Computed values

- 4H-SiC, pair made of substitutional As on the Si site and substitutional O on the C site, 4H polytype, charge +2, spin 1/2, on the hexagonal site of C and the quasi-cubic site of Si, about Cs symmetry, nucleus: C with 3 Si at 1.89 to 1.90 Å and 1 As at 1.90 Å, 1.9 Å from the atom with the most spin: r²SCAN on HSE06 geometries (remark: in a test radical the isotropic part was over 25% off the all-electron value) ¹³C isotropic hyperfine parameter a_iso 16.5 MHz, b(¹³C) (where A∥ = a + 2b) 9.17 MHz